{"compound": "amorphous InGaZnO4", "system": "O atom (bonded to 2 In, 1 Ga and 1 Zn; 3.86 Å from the defect) at an O vacancy holding two H (charge +2; as one H on metal and a hydroxyl; the missing O was bonded to 2 In, 1 Ga and 1 Zn; nearest metals In at 2.0 Å, Zn at 2.1 Å, Ga at 2.3 Å, In at 2.8 Å and Zn at 3.2 Å)", "method": "LAK on r²SCAN geometries", "remark": "such values missed their lab check; a learned potential made the glass", "quadrupole coupling C_Q of ¹⁷O [MHz]": -2.40}
{"compound": "amorphous SiO2 surface carrying 4.1 × 10¹⁴ OH/cm²", "system": "band of the Si-O stretch of OH bonded to Si (mixed with the bend of OH bonded to Si; motion of the slab's own bonds; the higher in wavenumber of 2 such; one mode per cell) at the reacting site after the step O-H* + O-HfCl3* → (O)2HfCl2* + HCl (earlier: HfCl4 binds at O-H and loses Cl as HCl), 1.5 nm² per periodic cell", "method": "PBEsol", "remark": "such values missed their lab check in r2SCAN+rVV10; one small patch, and a learned potential made the glass; the product may have lower forms", "harmonic wavenumber [cm-1]": 1014}